DFT results

1. rhombohedral Ti₂SnN (R3̄m): rVV10 ΔEf -1.02 eV per atom
2. TiNiCuIn (F-43m): AM05 ΔEf -0.25 eV per atom